DFT results

Within HSE, AuRbTe₂Zn (Pbcm) is found to have a computed minimum vertical gap between the valence and conduction bands of 2.57 eV, a computed energy gap including spin-orbit interaction of 2.06 eV, a density of 5.77 g/cc and an energy above the convex hull of competing phases of 30 meV atom⁻¹. Within HSE, B₁₂Cl₁₂Sn (R3) is found to have a computed minimum vertical gap between the valence and conduction bands of 4.10 eV and a computed energy gap including spin-orbit interaction of 3.77 eV. Within r2SCAN0, Al₂Cs₄O₆ (C2/m) is found to have a computed minimum vertical gap between the valence and conduction bands of 4.27 eV, a density of 4.49 g/cc and an energy above the convex hull of competing phases of 49 meV atom⁻¹. AsBiF₅Pb₂Tl (P3m1) was studied in HSE, where its computed minimum vertical gap between the valence and conduction bands equals 1.29 eV. Dy₆O₁₂Re (P2₁/c) was studied in HSE (remark: 4f levels left out), where its computed minimum vertical gap between the valence and conduction bands equals 1.87 eV. InS₉ (P3̄) was studied in HSEsol, where its computed minimum vertical gap between the valence and conduction bands equals 3.01 eV, its density equals 2.33 g/cc and its energy above the convex hull of competing phases equals 91 meV atom⁻¹. Tm3O4F (C2/m) was studied in r²SCAN (remark: 4f levels left out), where its computed minimum vertical gap between the valence and conduction bands equals 3.34 eV. O₆PoTi₂ (Pnma) was studied in HSE, where its computed minimum vertical gap between the valence and conduction bands equals 4.00 eV, its computed energy gap including spin-orbit interaction equals 3.50 eV, its density equals 6.41 g/cc and its energy above the convex hull of competing phases equals 16 meV atom⁻¹. O₈SiTe₂ (P2) was studied in HSE, where its computed minimum vertical gap between the valence and conduction bands equals 3.24 eV, its computed energy gap including spin-orbit interaction equals 3.25 eV, its density equals 4.98 g/cc and its energy above the convex hull of competing phases equals 8 meV atom⁻¹. zinc antimonite (P2₁/c) was studied in HSE, where its computed minimum vertical gap between the valence and conduction bands equals 3.29 eV. BaO₆SnWZn (R3m) was studied in HSE, where its computed minimum vertical gap between the valence and conduction bands equals 3.59 eV. B₂O₄₇Si₁₈Zn₈ (P1) was studied in HSE, where its computed minimum vertical gap between the valence and conduction bands equals 5.59 eV. Ba₂CsO₈TlV₂ (P2₁) was studied in HSE, where its computed minimum vertical gap between the valence and conduction bands equals 5.07 eV and its computed energy gap including spin-orbit interaction equals 4.73 eV. Within HSE, ZrCuSiAs-type LaMnAsO (P4/nmm) is found to have a computed minimum vertical gap between the valence and conduction bands of 1.77 eV. In the lab, LaMnAsO (P4/nmm) shows a band gap of 1.1 eV (ZrCuSiAs type, approximate value). Within HSE, Ba2La4Mg3HfTa2O18 (P21/c) is found to have a computed minimum vertical gap between the valence and conduction bands of 5.78 eV. ZnThN2 (P3m1) was studied in HSE, where its computed minimum vertical gap between the valence and conduction bands equals 3.20 eV, its density equals 8.70 g/cc and its energy above the convex hull of competing phases equals 91 meV atom⁻¹. Within HSE, Br₂HLa (R3m) is found to have a computed minimum vertical gap between the valence and conduction bands of 4.94 eV. Within HSE, Ba2PbTiO6 (Pmc21) is found to have a computed minimum vertical gap between the valence and conduction bands of 1.84 eV. Within HSE, AcHO (R3̄m) is found to have a computed minimum vertical gap between the valence and conduction bands of 4.87 eV. LaZnSnH (P3m1) was studied in HSE, where its computed minimum vertical gap between the valence and conduction bands equals 0.87 eV, its density equals 6.80 g/cc and its energy above the convex hull of competing phases equals -59 meV atom⁻¹. ordered Ga₀.₈₇₅Al₀.₁₂₅Sb₀.₅As₀.₅ (Pm) was studied in HSE, where its computed minimum vertical gap between the valence and conduction bands equals 0.62 eV. Within r2SCAN+U, Er₂Mo₂O₇ (P2₁) (remark: 4f levels left out) is found to have a computed minimum vertical gap between the valence and conduction bands of 0.72 eV and a computed energy gap including spin-orbit interaction of 0.69 eV. Within HSE, thallium metaborate (R3̄) is found to have a computed minimum vertical gap between the valence and conduction bands of 4.37 eV. orthorhombic mercuric oxide was studied in HSE, where its computed minimum vertical gap between the valence and conduction bands equals 2.92 eV.